First-principles data

We ran r²SCAN ΔSCF on an O atom (neighbours Ga at 1.88 Å (which has 4 O), Ga at 1.89 Å (5 O), Ga at 1.93 Å (5 O)) in amorphous InGaZnO4 of low density (5.53 g/cm³) (defect-free, quenched sample 7) (remark: not checked against measurements; a learned potential made the glass) and found that its O 1s BE shift vs. mean O BE of the defect-free film is 0.44 eV.